DFT results

Compound, Space group, System, Method, Remark, Result
4H-SiC, -, "O–S defect pair (O_i–S_C), 4H polytype, charge +1, spin 1/2, on the quasi-cubic site of C, about C1 symmetry, nucleus: Si with 4 C at 1.80 to 1.89 Å, 1.8 Å from the atom with the most spin", r2SCAN on HSE06 geometries, this charge is never the stable one, net spin on the atom (in its Voronoi cell) 0.016 electrons
wurtzite GaN, -, "P–Be defect pair (P_N–Be_Ga), charge 0, spin 1/2, about Cs symmetry, nucleus: N with 1 Be at 1.74 Å and 3 Ga at 1.94 to 1.97 Å, 3.02 Å from the atom with the most spin", r2SCAN on HSE06 geometries, -, net spin on the atom (in its Voronoi cell) 0.077 electrons
monoclinic ZrO2, "P2_1/c, no. 14", "Ti–C defect pair (Ti_Zr–C_O), charge +1, spin 1/2, on the O site with 3 Zr at a mean 2.09 Å, about C1 symmetry, nucleus: Zr with 6 O at 2.04 to 2.28 Å and 1 C at 2.39 Å, 2.39 Å from the atom with the most spin", DD-PBE0 on HSE06 geometries, this charge is never the stable one, net spin on the atom (in its Voronoi cell) 0.015 electrons
bixbyite In2O3, "Ia-3, no. 206", "Rh on the In site, charge +1, spin 1/2, on the In site with 6 O at a mean 2.18 Å, about Ci symmetry, nucleus: In with 6 O at 2.11 to 2.29 Å, 3.34 Å from the atom with the most spin, mean of 2 alike", r2SCAN on HSE06 geometries, -, net spin on the atom (in its Voronoi cell) 0.009 electrons
rutile SnO2, "P4_2/mnm, no. 136", "Ta–Ga defect pair (Ta_Sn–Ga_Sn), charge +1, spin 1/2, about Cs symmetry, nucleus: Ta with 6 O at 1.90 to 2.06 Å, part of the defect, 4.83 Å from the atom with the most spin", PBEsol on HSE06 geometries, -, net spin on the atom (in its Voronoi cell) -0.001 electrons
HfZrO4, "Pc, no. 7", "Y–Ti defect pair (Y_Zr–Ti_Hf), polar orthorhombic phase, Hf and Zr in alternate (001) planes, charge 0, spin 1/2, about C1 symmetry, nucleus: Hf with 7 O at 2.09 to 2.25 Å, 2.11 Å from the atom with the most spin", r2SCAN on HSE06 geometries, "a lower, rearranged state exists", net spin on the atom (in its Voronoi cell) -0.006 electrons
diamond-cubic Ge, -, "substitutional Cu dopant, at the measured lattice, charge -2, spin 1/2, about Cs symmetry, nucleus: Cu with 4 Ge at 2.30 to 2.35 Å, part of the defect, 2.35 Å from the atom with the most spin", DD-PBE0 on HSE06 geometries, probably depends on the cell's size; sensitive to the k-mesh, net spin on the atom (in its Voronoi cell) 0.139 electrons
monoclinic HfO2, -, "Sn–Mg defect pair (Sn_Hf–Mg_Hf), charge -1, spin 1/2, about C1 symmetry, nucleus: Hf with 7 O at 2.03 to 2.21 Å, 2.17 Å from the atom with the most spin", DD-PBE0 on HSE06 geometries, this charge is never the stable one, net spin on the atom (in its Voronoi cell) -0.012 electrons
α-quartz SiO2, "P3_221, no. 154", "Cd on the Si site, charge -1, spin 1/2, about C1 symmetry, nucleus: Cd with 4 O at 2.03 to 2.40 Å, part of the defect, 2.4 Å from the atom with the most spin", r2SCAN on HSE06 geometries, -, net spin on the atom (in its Voronoi cell) 0.000 electrons
zircon-type HfSiO4, -, "Ni on the Hf site, charge -2, spin 1, about C2v symmetry, nucleus: Ni with 6 O at 2.07 to 2.20 Å, part of the defect and with the most spin", HSE06, -, net spin on the atom (in its Voronoi cell) 1.809 electrons; net s spin on the atom (in its PAW sphere) 0.005 electrons; net p spin on the atom (in its PAW sphere) 0.002 electrons; net d spin on the atom (in its PAW sphere) 1.778 electrons
C, Fd-3m, "Sn on C's site next to a vacancy of C, charge -1, spin 1/2, about C2h symmetry, nucleus: C with 3 C at 1.51 to 1.52 Å and 1 Sn at 2.09 Å, with the most spin, mean of 4 alike", r2SCAN on HSE06 geometries, -, net spin on the atom (in its Voronoi cell) 0.185 electrons
w-AlN, -, "Ti–Ca defect pair (Ti_Al–Ca_Al), charge +1, spin 1/2, about C1 symmetry, nucleus: Ti with 4 N at 1.85 to 1.93 Å, part of the defect, 4.76 Å from the atom with the most spin", PBEsol on HSE06 geometries, -, net spin on the atom (in its Voronoi cell) 0.000 electrons
3C-GaP, -, "Mg–Cd defect pair (Mg_Ga–Cd_Ga), charge -1, spin 1/2, about Cs symmetry, nucleus: Ga with 4 P at 2.30 to 2.37 Å, 2.3 Å from the atom with the most spin, mean of 2 alike", PBEsol on HSE06 geometries, -, net spin on the atom (in its Voronoi cell) 0.003 electrons
ZrSiO4, "I4_1/amd, no. 141", "N–La defect pair (N_O–La_Zr), charge 0, spin 1, about Cs symmetry, nucleus: La with 7 O at 2.30 to 2.47 Å and 1 N at 2.67 Å, part of the defect, 2.67 Å from the atom with the most spin", PBEsol on HSE06 geometries, the ground state is unsure, net spin on the atom (in its Voronoi cell) 0.028 electrons
c-Si, -, "Se–Au defect pair (Se_Si–Au_Si), charge +2, spin 1/2, about Cs symmetry, nucleus: Au with 3 Si at 2.41 to 2.43 Å and 1 Se at 2.71 Å, part of the defect, 2.41 Å from the atom with the most spin", HSE06, -, net spin on the atom (in its Voronoi cell) 0.177 electrons; net s spin on the atom (in its PAW sphere) -0.004 electrons; net p spin on the atom (in its PAW sphere) 0.090 electrons; net d spin on the atom (in its PAW sphere) 0.027 electrons
hexagonal La2O3, -, "vacancy–N defect pair (V_O–N_O), charge 0, spin 1/2, on the O site with 6 La at a mean 2.73 Å and the O site with 4 La at a mean 2.39 Å, about Cs symmetry, nucleus: La with 6 O at 2.30 to 2.73 Å, with the most spin", PBEsol on HSE06 geometries, -, net spin on the atom (in its Voronoi cell) 0.132 electrons
sinoite (Si2N2O), -, "F–Al defect pair (F_O–Al_Si), charge -1, spin 1/2, about C1 symmetry, nucleus: F with 1 Al at 1.84 Å and 1 Si at 1.93 Å, part of the defect, 1.93 Å from the atom with the most spin", HSE06, this charge is never the stable one, net spin on the atom (in its Voronoi cell) 0.154 electrons; net s spin on the atom (in its PAW sphere) 0.009 electrons; net p spin on the atom (in its PAW sphere) 0.102 electrons
alpha-Al2O3, "R-3c, no. 167", "interstitial Ir, charge -2, spin 1/2, about C1 symmetry, nucleus: Ir with 4 Al at 2.21 to 2.53 Å and 4 O at 2.28 to 2.51 Å, part of the defect and with the most spin", PBEsol on HSE06 geometries, "a lower, rearranged state exists", net spin on the atom (in its Voronoi cell) 0.593 electrons
zinc-blende GaAs, "F-43m, no. 216", "S–Ga defect pair (S_As–Ga_As), charge +1, spin 1, about Cs symmetry, nucleus: Ga with 3 As at 2.43 to 2.47 Å and 1 Ga at 2.52 Å, 2.52 Å from the atom with the most spin, mean of 2 alike", HSE06, the ground state is unsure, net spin on the atom (in its Voronoi cell) 0.191 electrons; net s spin on the atom (in its PAW sphere) 0.020 electrons; net p spin on the atom (in its PAW sphere) 0.140 electrons; net d spin on the atom (in its PAW sphere) 0.017 electrons